First-principles data

## tetragonal Co$_{2}$PdGeSi$_{2}$ [P4/mmm], at p = 3 GPa
r2SCAN results
density of states within about 0.2 eV of the Fermi energy: 0.354 states/eV per atom
spin polarization near E$_{F}$: -11.05 %
largest on-site spin moment: 0.757 Bohr magnetons

## orthorhombic Hf$_{6}$CrOsRu$_{4}$ [Immm]
PBEsol results
average volume per atom: 16 Å³ per atom

## rhombohedral Na$_{4}$BaAs$_{2}$ [R$\bar{3}$m], (10$\bar{1}$0) plane strained biaxially by +3%, remaining dimensions unchanged
HSE06 results
calculated lowest direct band-gap energy E$_{dir}$: 0.983 eV
directional harmonic mean hole mass ⟨1/m$_{h}$*⟩⁻¹: 0.308 m_e
strain energy E$_{s}$: 9.598 meV/atom
average of the two in-plane principal stresses (tension taken as positive): 1.711 GPa

## hexagonal HfSe [P6$_{3}$/mmc], using the TiSe cell parameters
LDA+SOC results
density of states within about 0.2 eV of the Fermi energy: 0.304 states/eV per atom